Computed values

formula, space group, theory, result
gallium sesquiselenide, I41md, r²SCAN+rVV10, "rms displacement at 298 K (Ga, c) 0.120 Å; rms displacement at 298 K (Ga, perpendicular to c) 0.117 Å; rms displacement at 298 K (Se, c) 0.121 Å; rms displacement at 298 K (Se, perpendicular to c) 0.141 Å"
EuCuTeO6, P-31c, r²SCAN, "rms displacement at 298 K (O, c) 0.088 Å; rms displacement at 298 K (O, perpendicular to c) 0.082 Å"